Task: estimate the HISS result for O-site N in amorphous In-Zn mixed oxide ([In]:[Zn] = 5:1) (In–O bond distances of 2.06, 2.13 and 2.24 Å at this oxygen site before the defect is introduced) (remark: a learned potential made the glass; not checked against measurements, and a related check on crystals missed; a single hole may be bound too weakly; one site in one model; includes a lasting rearrangement of the glass).
Answer: effective U parameter (correlation energy) 0.26 eV

Task: estimate the HSE06 (relaxed in HSE06) result for interstitial O in amorphous InGaZnO4 of low density (5.53 g/cm³) (at a site where it rests at charge 0 as a peroxide ion, with O bonded to Zn at 1.98 Å, In at 2.17 Å, and O bonded to Ga at 1.99 Å, Zn at 2.05 Å, In at 2.57 Å) (remark: a learned potential made the glass; not checked against measurements, and a related check on crystals missed; one site in one model).
Answer: effective U parameter (correlation energy) -0.69 eV

Task: estimate the r2SCAN result for an O vacancy near the interface of HfO<sub>2</sub>/SiO<sub>2</sub> on Si(110) (SiO<sub>2</sub> side of interface 1 between the upper Si(110) surface and amorphous SiO<sub>2</sub>, depth 2.5 Å, site coordinated to 2 Si) (remark: one site in one model; not converged with the cell's size; the same calculation in HSE06 missed its lab check).
Answer: effective correlation energy U (negative for negative-U behavior), charge state +1 -3.19 eV

Q: What does r2SCAN give for substitutional N at the O site in a-InGaZnO with In:Ga:Zn = 1:3:2 (nearest neighbors of the original O atom: Ga (1.79 Å), Zn (1.94 Å), Zn (2.10 Å), In (2.41 Å)) (remark: a learned potential made the glass; not checked against measurements, and a related check on crystals missed; a single hole may be bound too weakly; one site in one model; includes a lasting rearrangement of the glass)?
A: The effective U parameter (correlation energy) is 0.11 eV.

Task: estimate the HSE06 result for substitutional N at the O site in a-InGaZnO with In:Ga:Zn = 1:4:1 (Ga–O bond distances of 1.85, 1.91 and 2.01 Å at this oxygen site before the defect is introduced) (remark: a learned potential made the glass; not checked against measurements, and a related check on crystals missed; a single hole may be bound too weakly; one site in one model).
Answer: effective U parameter (correlation energy) -0.60 eV

Q: What does TASK give for a Si vacancy near the interface of SiO2 on the polar faces of 4H-SiC (0.7 Å into the 4H-SiC from interface 1, the Si face, (0001), of 4H-SiC against SiO2, at a site bonded to 3 C + 1 O) (remark: one site in one model; includes a wider rearrangement of the stack; its rebonding leaves an atom further out short of a bond; not converged with the cell's size; a broken-symmetry spin state; the same calculation in HSE06 missed its lab check)?
A: The effective correlation energy U (negative for negative-U behavior), charge state -2 is 0.81 eV.

Q: What does HSE06 give for oxygen interstitial in a-Ga<sub>2</sub>O<sub>3</sub> (peroxo species when q = 0, r(O–Ga) = 1.86, 2.16 Å and, for the partner atom, r(O′–Ga) = 1.90, 2.16 Å) (remark: a learned potential made the glass; not checked against measurements, and a related check on crystals missed; a single hole may be bound too weakly; one site in one model)?
A: The effective U parameter (correlation energy) is -1.33 eV.

Q: What does TASK give for a Si dangling bond back-bonded to three N atoms near the interface of Si<sub>3</sub>N<sub>4</sub> on the polar faces of Al<sub>0.25</sub>Ga<sub>0.75</sub>N (1.0 Å into amorphous Si<sub>3</sub>N<sub>4</sub> from interface 2 (N face, (000-1), of Al<sub>0.25</sub>Ga<sub>0.75</sub>N)) (remark: one site in one model; the same calculation in HSE06 missed its lab check)?
A: The effective correlation energy U (negative for negative-U behavior), charge state 0 is 0.47 eV.

Task: estimate the TASK result for vacant O site near the boundary between non-crystalline Al<sub>2</sub>O<sub>3</sub> and non-crystalline InGaZnO<sub>4</sub> (at a depth of 3.1 Å in amorphous Al<sub>2</sub>O<sub>3</sub> from interface 2, 3-fold coordinated by Al) (remark: one site in one model; not converged with the cell's size; a lower structure may be missing; the same calculation in HSE06 missed its lab check).
Answer: effective correlation energy U (negative for negative-U behavior), charge state +1 -0.45 eV

Task: estimate the TASK result for interstitial H near the Si<sub>2</sub>N<sub>2</sub>O/Si(001) interface (d = 4.5 Å from interface 2 into a-Si<sub>2</sub>N<sub>2</sub>O, bonding: 1 N (q = +1), 2 Si (q = -1)) (remark: one site in one model; its depth differs with its charge; the same calculation in HSE06 missed its lab check).
Answer: effective correlation energy U (negative for negative-U behavior), charge state 0 -4.57 eV

Task: estimate the HISS result for interstitial O<sub>2</sub> in a-InGaZnO with In:Ga:Zn = 1:2:1 (void-adjacent site whose q = 0 configuration is triplet O<sub>2</sub> with neither O metal-bound) (remark: a learned potential made the glass; not checked against measurements, and a related check on crystals missed; one site in one model).
Answer: effective U parameter (correlation energy) 0.46 eV

Task: estimate the HISS result for interstitial O in amorphous In-Ga-Zn oxide (In:Ga:Zn = 2:1:3) (at a site where it rests at charge 0 as a peroxide ion, with O bonded to In at 2.15 Å, In at 2.27 Å, and O bonded to Zn at 1.93 Å, Zn at 2.07 Å) (remark: a learned potential made the glass; not checked against measurements, and a related check on crystals missed; a single hole may be bound too weakly; one site in one model).
Answer: effective U parameter (correlation energy) -1.14 eV